BaB2ZrS3O3 (P1) by MACE-MPA-0 (machine-learned potential) -> K0 59 GPa
Sr3InO (Pm-3m) by LDA+U -> K0 47 GPa